compound & theory & result \\
\hline
H3C–Si–CH2–Si(O)(O)–F surface dimer under +1.5% strain & DFT (PBE) & strain and crowding energy E_strain+crowding 0.92 eV per dimer; E_ion 4.57 eV \\
Si: silicon with 1 C and 4 O added, structure 88f751 & PBEsol & energy change from the start -3.77 eV \\